[optB88-vdW//rev-vdW-DF2] the reaction Al(CH3CH(CH2)CH3)2F* → Al(CH3CH(CH2)CH3)F* + CH3CH(CH2)CH3* on Al-terminated γ-TiAl(110) (remark: the same calculation in rev-vdW-DF2 missed its lab check): activation energy from the adsorbed reactant = 0.12 eV, saddle-point energy with respect to the gaseous reactant = -1.65 eV
[DLPNO-CCSD(T)/CBS//B3LYP-D4 plus ωB97M-V/SMD solvation] Si(OH)2(NH2)(OSiH3) + H3PO4 = Si(OH)2(NH2)(OP(O)(OH)2) + SiH3(OH) (aqueous, forward reaction), undissociated species, c = 1 mol/L, pure H2O as implicit solvent only (remark: checked against only a few measurements): reaction free energy at 25 °C = 0.9 kJ mol⁻¹
[LC-ωPBE-D3(BJ)/SMD//B3LYP-D4] hydrolytic cleavage of the germanium–oxygen bond of the GeO2 model compound Ge(OH)3-OGe(OH)3 by H3O⁺ in aqueous acid, 3 added explicit waters, c(etchant) = 1 mol/L, along the associative path (remark: this method missed its lab check; probably too high, as the hydronium must stay beside the bond): ΔG‡ at 25 °C (maximum rise in G from the reactants or any prior minimum) = 58.8 kJ mol⁻¹, log10 of the Eyring rate constant per bond (s⁻¹) at 25 °C and 1 M etchant = 2.5
[ωB97M-V/SMD//B3LYP-D4] second transition state in the aqueous cleavage of the Si-O bond of Si(OH)2-O in the ring Si(OH)2O(SiH2O) (a cluster model of strained SiO2) by acid hydrolysis with H3O⁺, 3 further explicit waters, etchant at 1 mol/L, associative path; at this point: H transfer: Si(central)–O(leaving) Wiberg index = 0.67, IAO-derived charge of the silicon center = 1.88 e, IAO partial charge of the leaving oxygen atom = -1.04 e